Computed values

Formula, Symmetry, Case, Functional, Remark, Result
BiF5, P63/mmc, -, r2SCAN+D3(BJ), doubtful, lattice constant a 5.949 Å
antiperovskite La3InN, -, (001) plane strained biaxially by -1.2%, PET-MAD-S 1.6 (machine-learned potential), -, "energy relative to the unstrained cell 3.343 meV/atom; mean in-plane stress, positive in tension -1.681 GPa"
ErPrCo12P7, No. 174, -, DFT-PBE, -, formation energy -0.78 eV/atom
CaZnGeBi2, P-6m2, -, DFT (LDA), doubtful: it includes the strain energy of another functional's geometry, formation energy -0.11 eV/atom